Calculations on SrAuZn₂Ga in #44 (constrained to the SrCuZn₂Ga lattice) with OFR2 yield a near-Fermi-level density of states (DOS, window half-width ≈ 0.2 eV) of 0.449 states/eV per atom.

With PBEsol+D3, we obtain for Mg₂In in #189 (remark: doubtful: it includes the strain energy of another functional's geometry) a ΔEf of -0.2 eV/atom.

Calculations on Hg₅ZnS₂Te₄ in #156 (constrained to the Cd₅ZnS₂Te₄ lattice) with r2SCAN (remark: without LO-TO splitting) yield a maximum zone-center phonon frequency (no LO-TO splitting) of 299 1/cm.

Calculations on MgCd2BiClI2 in Pm with r2SCAN+SOC yield an average volume per atom of 39 Å3/atom.

With r2SCAN, we obtain for CsRb2MgBr5 in Immm (+1.5% biaxial strain in the (100) plane) an average volume per atom of 38 Å3/atom.

With r2SCAN, we obtain for NbSbP₂O₁₀ in #99 (+1.6% (001) biaxial strain) (remark: without LO-TO splitting) a maximum zone-center phonon frequency (no LO-TO splitting) of 1129 1/cm.

With r2SCAN, we obtain for Y3InCu4O8 in R-3m an average volume per atom of 15 Å3/atom.

Calculations on ScZrP2 in P4/mmm with HSE06 yield a calculated band gap of 0.0 eV.

Calculations on Ag₃In in #25 with MS-B86bl (remark: doubtful: the k-mesh, or the interpolation on it, may be too coarse) yield a near-Fermi-level density of states (DOS, window half-width ≈ 0.2 eV) of 0.271 states/eV per atom.

Calculations on Ba₂AlTaO₆ in #225 with PBEsol yield a polycrystalline Poisson's ratio ν (Hill average) of 0.252, a longitudinal wave velocity of the polycrystalline aggregate of 6.417 km/s, an isotropic aggregate VS of 3.696 km/s and a Debye temperature from elastic constants of 526.3 K.

Calculations on TiCr₃Al₂ in #123 with PBEsol yield a ΔEf of 0.0 eV/atom.

Calculations on K₂AsBr₅ in #5 with r2SCAN+D3(BJ) (remark: doubtful) yield an electron band mass of 0.76 m0.

With PET-OMat-S (machine-learned potential), we obtain for Zr₅Co in #123 an average volume per atom of 21 Å3/atom.

With PBEsol+D3(BJ), we obtain for Ag₂SnGeBr₆ in #146 (-1.5% strain applied along the [0001] axis) a calculated band gap of 2.5 eV.

Calculations on In₂Al₂N₃P in #5 with r2SCAN yield an average volume per atom of 15 Å3/atom.

With PBEsol, we obtain for Ca₂Ga₃Ge in #8 an intrinsic resistivity at 300 K of 49 μΩ·cm.

Calculations on Y2AlGaO6 in P21/c with WC (remark: doubtful: it includes the strain energy of another functional's geometry) yield a ΔEf of -3.1 eV/atom.

With r2SCAN+D3(BJ), we obtain for Mg2AlGaAs2O2 in Pc an orientationally averaged electronic relative permittivity εr,∞ of 6.829 and an isotropically averaged refractive index n(λ → ∞) of 2.613.

With MACE-MPA-0 (machine-learned potential), we obtain for CsMgZn₃P₃ in #25 a G_VRH of 17.75 GPa, a modulus of elasticity (Hill average) of 44.77 GPa, a polycrystalline Poisson's ratio ν (Hill average) of 0.261, a longitudinal wave velocity of the polycrystalline aggregate of 3.683 km/s, an isotropic aggregate VS of 2.093 km/s and a Debye temperature from elastic constants of 244.1 K.

With MACE-MPA-0 (machine-learned potential), we obtain for Ba₂PbV₆O₁₈ in #21 a bulk modulus of 48 GPa.

With PBEsol, we obtain for L12 TaCo₃ (+0.8% (111) biaxial strain) a near-Fermi-level density of states (DOS, window half-width ≈ 0.2 eV) of 0.995 states/eV per atom, an average Fermi velocity of 2.507 10⁵ m/s, a total energy per atom referenced to zero strain of 2.727 meV per atom and an average in-plane normal stress (+ tensile, − compressive) of 4.572 GPa.

Calculations on Ba6ZrSe8 in Fm-3m with r2SCAN yield an electron band mass of 0.66 m0.

Calculations on Rn in P63/mmc (at 3 GPa) with r2SCAN+SOC yield a calculated band gap of 4.2 eV.

With r2SCAN, we obtain for Sn₃P₄ in #215 a ΔEf of 0.0 eV/atom.